DFT results

structural model 2 of SiO2 on (001)-oriented Si, interstitial H (charge +1; 2.5 Å into the Si from the interface; nearest its centre are H at 0.0 Å, Si at 1.7 Å and Si at 1.7 Å) in a stack; PBEsol on HSE06 geometries (remark: atoms' shifts narrowly missed their lab check; one small model of the interface); initial-state Si 2p XPS shift produced by the defect at a single atomic site 4.0 Å from its center 0.38 eV; initial-state Si 2p XPS shift produced by the defect at a single atomic site 4.1 Å from its center 0.26 eV; initial-state Si 2p XPS shift produced by the defect at a single atomic site 4.2 Å from its center 0.30 eV
nitrided SiO2 on the 4H-SiC{0001} faces, O vacancy (charge 0; 4.6 Å into the amorphous SiO2 from the interface at the Si face (0001) of 4H-SiC; nearest its centre are Si at 1.3 Å, Si at 1.3 Å and O at 2.4 Å) in a stack; PBEsol on HSE06 geometries (remark: atoms' shifts narrowly missed their lab check; one small model of the interface); defect-induced Si 2p BE shift without final-state effects (mean of 2 atoms 1.3 Å from the defect center) -0.04 eV; defect-induced O 1s XPS binding energy shift in the initial-state approximation for the one atom of the lower-valued of 2 types located 2.4 Å from the center of the defect -0.06 eV; change in O 1s binding energy on introducing the defect (initial-state model, single atom, higher in value of 2 kinds of site 2.4 Å from the defect centre) 0.09 eV; defect-induced O 1s BE shift without final-state effects (mean of 2 atoms 2.5 Å from the defect center) -0.01 eV; defect-induced O 1s XPS binding energy shift in the initial-state approximation for the one atom of the lower-valued of 2 types located 2.6 Å from the center of the defect -0.04 eV; change in O 1s binding energy on introducing the defect (initial-state model, single atom, higher in value of 2 kinds of site 2.6 Å from the defect centre) 0.02 eV
SiO2 with an underlying Si3N4 layer, Si dangling bond (backed by two N and one O) (charge +1; 1.9 Å into the amorphous Si3N4 from the interface; nearest its centre are Si at 0.0 Å, O at 1.6 Å and N at 1.7 Å) in a stack; PBEsol on HSE06 geometries (remark: atoms' shifts narrowly missed their lab check; one small model of the interface); initial-state Si 2p XPS shift produced by the defect at a single atomic site 2.6 Å from its center 1.02 eV; initial-state N 1s XPS shift produced by the defect at a single atomic site 2.8 Å from its center 0.86 eV; defect-induced Si 2p XPS binding energy shift in the initial-state approximation for the one atom of the lower-valued of 2 types located 2.8 Å from the center of the defect 0.67 eV; change in Si 2p binding energy on introducing the defect (initial-state model, single atom, higher in value of 2 kinds of site 2.8 Å from the defect centre) 0.85 eV; initial-state Si 2p XPS shift produced by the defect at a single atomic site 2.9 Å from its center 0.80 eV; defect-induced N 1s XPS binding energy shift in the initial-state approximation for the one atom of the lower-valued of 2 types located 3.1 Å from the center of the defect 0.58 eV
HfO2/SiO2 on Si(001), Si dangling bond (backed by two Si and one O) with added Cl (charge 0; 0.2 Å into the Si from the Si/SiO2 interface at the channel's upper face; nearest its centre are Cl at 1.0 Å, Si at 1.0 Å and O at 2.3 Å) in a stack; PBEsol on HSE06 geometries (remark: atoms' shifts narrowly missed their lab check; one small model of the interface); initial-state Si 2p XPS shift produced by the defect at a single atomic site 4.0 Å from its center 0.03 eV; initial-state Si 2p XPS shift produced by the defect at a single atomic site 4.1 Å from its center 0.00 eV; initial-state Si 2p XPS shift produced by the defect at a single atomic site 4.3 Å from its center -0.02 eV; defect-induced Si 2p BE shift without final-state effects (mean of 2 atoms 4.4 Å from the defect center) 0.00 eV
SiO2 on Si0.75Ge0.25(001) pseudomorphic to Si, O vacancy (charge 0; 3.0 Å into the amorphous SiO2 from the interface; nearest its centre are Si at 1.3 Å, Si at 1.4 Å and O at 2.4 Å) in a stack; PBEsol on HSE06 geometries (remark: atoms' shifts narrowly missed their lab check; one small model of the interface; the alloy is an ordered stand-in); initial-state Si 2p XPS shift produced by the defect at a single atomic site 1.3 Å from its center -0.02 eV; initial-state Si 2p XPS shift produced by the defect at a single atomic site 1.4 Å from its center 0.00 eV; defect-induced O 1s BE shift without final-state effects (mean of 4 atoms 2.4 Å from the defect center) 0.05 eV; defect-induced O 1s BE shift without final-state effects (mean of 2 atoms 2.6 Å from the defect center) -0.04 eV; initial-state O 1s XPS shift produced by the defect at a single atomic site 3.2 Å from its center 0.04 eV; initial-state Si 2p XPS shift produced by the defect at a single atomic site 3.3 Å from its center -0.02 eV